reaction AlI3* → AlI2* + I* on Al-terminated γ-TiAl(110) precovered with 17.5 F per nm², lateral cell area: 1.37 nm² by harmonic transition-state theory on optB88-vdW//rev-vdW-DF2 (remark: the same calculation in rev-vdW-DF2 missed its lab check on clean surfaces' barriers; the layer has a lower arrangement that the search missed; the surface itself rearranges; the layer rearranges into a lower form than its reference; the search may have missed a lower arrangement of the layer; may include a further rebuilding of the surface; the path may rise further; any barrier to entering the layer is left out; only an estimate, as no saddle converged; may be too fast, as any rise to the separated fragments isn't counted) => log10(s_r) at 300 °C, with s_r the reactive sticking coefficient without blocking by the layer 0.0
clean rutile TiO2(110) surface, C atom (in CHO2; bonded to H and 2 O) of reacted HCOOH (split into CHO2 (on Ti) and H (on O)), adsorbed at a surface density of 0.87 × 10¹⁴ per cm² by PBEsol ΔSCF on r²SCAN+rVV10 geometries (remark: not checked against measurements; other products may be lower; less sure, as electrons probably drifted into a level that the hole pulls down) => C 1s binding energy shift vs. gaseous HCOOH (reference C bonded to H and 2 O) -1.35 eV
NbSi2 in P6222, P on Si's site near Si on Nb's site by r²SCAN + defect scattering theory (remark: not checked against measurements; less reliable, as a host atom has left its site; another form has nearly the same energy) => orientationally averaged specific residual resistivity (dilute limit) 65.3 μΩ cm per at.%, a-axis residual resistivity per atomic percent in the dilute limit 81.9 μΩ cm per at.%, c-axis residual resistivity per atomic percent in the dilute limit 32.1 μΩ cm per at.%
ordered Hf0.5Zr0.5O2 in Pc, pair made of N at the O position and N at the O position, polar orthorhombic phase, Hf and Zr in alternate (001) planes, charge +3, spin 1/2, on the O site with 2 Hf and 1 Zr at a mean 2.11 Å and the O site with 2 Hf and 2 Zr at a mean 2.19 Å, about C1 symmetry, nucleus: Hf with 6 O at 1.96 to 2.35 Å and 2 N at 2.21 to 2.70 Å, 2.7 Å from the atom with the most spin by DD-PBE0 on HSE06 geometries => local spin population from Voronoi analysis 0.031 electrons